First-principles data

r2SCAN ΔSCF on r2SCAN+rVV10 geometries predicts that a surface W atom (bonded to O and 10 W, and to N of the adsorbate; 1.0 Å below the adsorbate-free surface's top heavy atom) beside the adsorbed product of the step SiMe3(NMe2) → SiMe3* + NMe2* on W(110), with half a layer of O in threefold hollows (2×1) (coverage 0.88 per nm²) (remark: its lab check passed, but had no case like this; the product may have lower forms) has a W 4f7/2 BE (vs. E<sub>F</sub>, one-point calibration to experiment) of 31.67 eV, a ΔE<sub>B</sub>(W 4f7/2) relative to the substrate line of 0.28 eV, an initial-state contribution to the substrate-referenced tungsten 4f7/2 binding-energy shift of 0.37 eV and a W 4f7/2 final-state shift vs. the substrate line of -0.09 eV.